DFT-PBEsol predicts that TiCuAl2 [P4/mmm] has a bulk modulus of 125 GPa.

SevenNet-0 (machine-learned potential) gives ZrPd5Ga [P4/mmm] a bulk modulus of 152 GPa.

DFT-PBEsol gives Pt3Sn2Pb [R32] a bulk modulus of 134 GPa.

DFT-HSE06 predicts that Pb4CGe3 [P-4m2] has a bulk modulus of 50 GPa.

EAM (force field) predicts that Ti2CuAl9 [P-3m1] has a bulk modulus of 71 GPa.

HISS predicts that Ti5Nb [P6/mmm] has a bulk modulus of 145 GPa.

MACE-MPA-0 (machine-learned potential) gives Al5As3Bi2 [R3m] a bulk modulus of 56 GPa.

MACE-MPA-0 (machine-learned potential) predicts that Ag3Pt5 [Amm2] has a bulk modulus of 151 GPa.

PET-OMat-S (machine-learned potential) predicts that ZnAu2Al [P4/mmm] (remark: doubtful: it relaxed to a cell whose proportions differ from the given one's by over 8%) has a bulk modulus of 111 GPa.

DFT-PBEsol gives CaMn2NP [Cmcm] a bulk modulus of 173 GPa.

MACE-MPA-0 (machine-learned potential) gives Y2Se2Te [P-3m1] a bulk modulus of 53 GPa.

MACE-MPA-0 (machine-learned potential) gives ordered Mg0.5Zn0.5Ti [P4mm] (remark: doubtful: it relaxed to a cell whose proportions differ from the given one's by over 8%) a bulk modulus of 80 GPa.

DFT-PBEsol gives ordered AgAlSe1.5Te0.5 [C2] a bulk modulus of 58 GPa.

MACE-MPA-0 (machine-learned potential) predicts that Bi3SbS4O4 [Amm2] has a bulk modulus of 89 GPa.

PET-MAD-S 1.6 (machine-learned potential) gives ordered YSc0.5In0.5N2 [Cmmm] a bulk modulus of 167 GPa.

MACE-MPA-0 (machine-learned potential) predicts that In4NSb2As [Cm] has a bulk modulus of 52 GPa.

PET-OMAD-S (machine-learned potential) gives Ni6In2N [Fm-3m] a bulk modulus of 162 GPa.

PBEsol+D3(BJ) gives SrAl2P2 [R-3m] a bulk modulus of 70 GPa.

SevenNet-0 (machine-learned potential) gives Sc6Sn2N [Fm-3m] a bulk modulus of 83 GPa.

PET-OMat-S (machine-learned potential) gives Li2Ta2SeS3 [P3m1] a bulk modulus of 80 GPa.

DFT-PBEsol gives WRh2Al [I4/mmm] a bulk modulus of 260 GPa.

DFT-PBEsol predicts that BaMgGa3 [I-4m2] has a bulk modulus of 47 GPa.

PET-OMAD-S (machine-learned potential) gives B19 MoRh [Pmma] a bulk modulus of 248 GPa.

PET-OMAD-S (machine-learned potential) predicts that face-centered cubic metallic lead has a bulk modulus of 39 GPa. Measurements on it find a bulk modulus of 44 GPa (298 K).